Calculated properties

crystal	space group	system	functional	remark	density of states within about 0.4 eV of the Fermi level [states/eV per atom]
TiGaAl	I41/amd	-	SG4	-	0.445
triclinic Ti<sub>5</sub>Co<sub>2</sub>	P-1	tantalum substitutional on titanium (Ta<sub>Ti</sub>) (12-fold site), 1/20 substitution	DFT-HSE06	-	0.394
Ti2Pt2Pd	P4/mbm	Zn substituting for Pt, 1 in 12	DFT-r2SCAN	-	0.630
monoclinic Ti<sub>3</sub>B<sub>4</sub>	C2/m	chlorine substitutional on boron (Cl<sub>B</sub>) (9-fold site), 1/20 substitution	DFT (LDA)	-	0.348
orthorhombic TiNbGaAl	Pmmm	germanium substitutional on gallium (Ge<sub>Ga</sub>), 1/8 substitution	DFT-HSE06	-	0.410
cubic Sc<sub>3</sub>Ga	Pm-3m	silicon substitutional on gallium (Si<sub>Ga</sub>), doped with 12.5% silicon	WC	-	1.346
TaRhP	P31m	neutral P vacancy (3-fold site), 27-atom cell	DFT-r2SCAN	-	0.621
rhombohedral SrPd<sub>2</sub>Bi	R-3m	-	r2SCAN+SOC	doubtful	0.460